Calculated properties

Ni5Al (Cmmm, orthorhombic) (uniaxial [001] strain of -1.5%) was studied in DFT (r2SCAN), where its lattice constant a equals 3.544 Å, its unit cell dimension b equals 10.57 Å, its c equals 3.451 Å, its D_calc equals 8.233 g/cm^3, its mean nearest-neighbour distance equals 2.453 Å and its shortest Ni–neighbor distance in the first coordination shell equals 2.443 Å.
Within PET-OMat-S+D3(BJ) (machine-learned potential), CsKTe (F-43m, cubic) is found to have a longitudinal wave velocity of the polycrystalline aggregate of 2.374 km/s, a transverse elastic wave velocity in the polycrystal of 1.140 km/s and a θ_D^el of 102.5 K.
Within HSE03, VRuGa (I4mm, tetragonal) is found to have a DOS within ~0.2 eV of E_F of 0.327 states/eV per atom and an average Fermi velocity of 4.060 10⁵ m/s.
BaAg2SnS2Se2 (C2, monoclinic) was studied in TM, where its electron effective mass equals 0.28 m0.
Experiment gives CdS (P63mc) a band gap of 2.4 eV (295 K). Within optB86b-vdW, wurtzite cadmium(II) sulfide (P63mc, hexagonal) is found to have a calculated minimum vertical band gap of 1.057 eV.
Within DFT (r2SCAN), BaFeRhP2 (I-4m2, tetragonal) (uniaxial [001] strain of +1%) is found to have an average volume per atom of 19.0 A^3/atom.
sodium tetraselenophosphate (Pmn21, orthorhombic) (in the Ag3PSe4 lattice) was studied in hybrid DFT (HSE06) (remark: without LO-TO splitting), where its highest phonon wavenumber at q = 0 (without LO–TO splitting) equals 473 cm-1.
RuAl2 (I4/mmm) (+2.25% uniaxial strain along [001], other dimensions held) was studied in AM05+SOC (remark: without LO-TO splitting), where its highest phonon wavenumber at q = 0 (without LO–TO splitting) equals 435 cm-1.
Within DFT-PBEsol, Lu4Cu4O4SSe3 (P4mm, tetragonal) is found to have an elastic modulus C13 of 64.87 GPa, an elastic modulus C33 of 123.2 GPa, an elastic modulus C44 of 28.41 GPa, a ν_VRH of 0.317, a longitudinal wave velocity of the polycrystalline aggregate of 4.138 km/s and a transverse elastic wave velocity in the polycrystal of 2.142 km/s.
Within DFT (r2SCAN), In3Al2Sb2As3 (R3m) (remark: without LO-TO splitting) is found to have a highest phonon wavenumber at q = 0 (without LO–TO splitting) of 358 cm-1.
Within MACE-MPA-0 (machine-learned potential), Pb4Zn2S3Se3 (P3m1) is found to have an average volume per atom of 31.5 A^3/atom.
Mg2Hg4Se5S (Cm, monoclinic) was studied in DFT (r2SCAN), where its hole conductivity effective mass (directional harmonic mean) equals 0.244 m0, its ω_max(Γ) of the simulation cell equals 339.9 cm-1 and its ΔE_mix vs. Cmc21 MgHg2S3 and Cmc21 MgHg2Se3 equals -4.376 meV/atom.